## lanthanum gold zinc silicide (La<sub>2</sub>AuZnSi<sub>2</sub>) (#187)
r²SCAN+SOC results
volume: 23.1 Å³ per atom